{"compound": "a free-standing (100) film of 6 cation layers cut from polar orthorhombic (Pca21) ZrO2", "system": "polar axis c, 1×2 cell, bare, doped with 1 Si for Zr per 51 Å² cell, dopants in the outermost cation layer", "method": "LDA on r2SCAN+rVV10 geometries", "remark": "the same calculation in r2SCAN+rVV10 missed its lab check; includes the doped film's leaving its phase with the dopants in the middle", "E_seg(Si) relative to a mid-film site (negative means segregation is preferred) [eV per Si]": -0.444}